HSE06 on r2SCAN geometries run on a-InGaZnO4 (low density, 4.75 g/cc), In atom (neighbours O at 2.07, 2.15 and 2.23 Å; nearest metal Zn at 3.19 Å; 2.91 Å from the defect) with the most spin in its sphere at an O vacancy holding one H (charge 0; as H on metal; the missing O was bonded to 2 In, 1 Ga and 1 Zn; nearest metals Zn at 2.0 Å, Ga at 2.2 Å, In at 2.6 Å, In at 2.9 Å and Ga at 3.2 Å) (remark: a learned potential made the glass; this form is never the stable one in HSE06) finished: s-projected atomic spin population (PAW sphere) = 0.252 electrons, p contribution to the atom's net spin in its projector augmented-wave (PAW) sphere = 0.084 electrons, atomic d spin population ρ_d within the PAW radius = 0.004 electrons